First-principles data

- Fe<sub>10</sub>CoPt (space group P-1, No. 2): r2SCAN computed energy gap 0.00 eV
- TiPd<sub>5</sub>Si (space group P4/mmm, No. 123): PET-OMat-S (machine-learned potential) mean atomic volume 15.3 Å^3/atom
- gupeiite (triiron silicide), antiferromagnetic order between adjacent (110) planes: r2SCAN (remark: doubtful: it includes the strain energy of another functional's geometry) energy relative to the ferromagnetically initialized state 258.1 meV per Fe atom
- AlB<sub>4</sub>N<sub>5</sub> (space group I-4, No. 82), uniaxially strained by -1.5% along [001]: TASK reciprocal of the direction-averaged inverse hole effective mass 0.597 m0
- C<sub>11</sub>H<sub>6</sub>ClO<sub>3</sub>P (space group P-1, No. 2): PBE0 computed energy gap 4.15 eV
- hexagonal WC (space group P-6m2), -1.2% uniaxial strain along [1-100]: HSEsol DOS near E<sub>F</sub> (about ±0.2 eV) 0.089 states/eV per atom, strain energy 3.471 meV per atom, uniaxial stress σ (positive in tension) -9.106 GPa
- C<sub>26</sub>H<sub>12</sub>S<sub>8</sub> (space group P-1, No. 2): HSE12 computed minimum direct energy gap 2.329 eV
- Os<sub>5</sub>Ir (space group Amm2, No. 38): PET-OMat-S (machine-learned potential) (remark: without LO-TO splitting) highest Γ-point phonon frequency 209 cm⁻¹
- lithium hexafluorostannate (Li<sub>2</sub>SnF<sub>6</sub>) (space group P321, No. 150), +2% (10-10) biaxial strain, out-of-plane dimension fixed: r2SCAN+D3(BJ)-ATM CBM effective mass 0.78 m0
- Ra<sub>4</sub>SrTe<sub>5</sub> (space group R-3m, No. 166): r2SCAN mean atomic volume 45.8 Å^3/atom
- Pb2ZrSnO6 (space group P4/mmm): TASK optical transition energy (median) 7.603 eV
- C<sub>6</sub>H<sub>16</sub>O<sub>14</sub> (space group P-1, No. 2): r2SCAN reciprocal of the direction-averaged inverse hole effective mass 1.707 m0
- NaAlTe<sub>2</sub> (space group I-42d, No. 122): optPBE-vdW elastic stiffness constant C<sub>13</sub> 20.95 GPa, elastic stiffness constant C<sub>33</sub> 19.71 GPa, elastic stiffness constant C<sub>44</sub> 13.02 GPa, Hill-averaged Poisson ratio 0.352, polycrystalline P-wave velocity 2.989 km s⁻¹, v<sub>t</sub> (polycrystal) 1.428 km s⁻¹
- HfTa (space group Pm-3m, No. 221), biaxial ε<sub>∥</sub> = -2.25%, (001) plane: LDA (VWN) DOS near E<sub>F</sub> (about ±0.2 eV) 1.792 states/eV per atom, mean carrier speed at the Fermi energy 4.393 10⁵ m/s
- Zr<sub>2</sub>MoGe<sub>2</sub> (space group P4/mbm, No. 127): rMS-RPBEl formation energy from the elements -0.75 eV/atom
- RhCoCdAl (space group F-43m, No. 216): MACE-MPA-0 (machine-learned potential) Voigt–Reuss–Hill shear modulus 58.54 GPa, aggregate Young's modulus Y (VRH) 155.8 GPa, elastic stiffness constant C<sub>11</sub> 205.2 GPa, elastic stiffness constant C<sub>12</sub> 127.8 GPa, elastic stiffness constant C<sub>44</sub> 77.24 GPa, Hill-averaged Poisson ratio 0.331